{"formula": "TiSc17B36", "sg": "R-3m", "xc": "DFT (r2SCAN)", "net spin moment [μB/atom]": 0.0}
{"formula": "PdTa3", "sg": "Pm-3n", "xc": "DFT (r2SCAN)", "net spin moment [μB/atom]": 0.0}
{"formula": "SrAlSiN3", "sg": "Cc", "xc": "r2SCAN+rVV10", "net spin moment [μB/atom]": 0.0}
{"formula": "MoHgN2", "sg": "P6_3mc", "xc": "r2SCAN+rVV10", "net spin moment [μB/atom]": 0.0}